Computed values

## orthorhombic Rb2SiO3 (space group Cmcm, orthorhombic)
DFT-r2SCAN results
density: 3.72 g/cm³
cohesive energy: 4.92 eV/atom

## β-SnB4O7
r2SCAN+rVV10 results
energy of formation: -2.42 eV per atom

## triclinic Hg2Mo2O7 (space group P-1, triclinic)
DFT-r2SCAN results
calculated band gap: 2.42 eV

## orthorhombic Si2SeS3 (space group P222_1, orthorhombic)
the Bethe-Salpeter equation (on r2SCAN's bands) results
binding energy of the lowest singlet exciton by the Bethe-Salpeter equation: 0.234 eV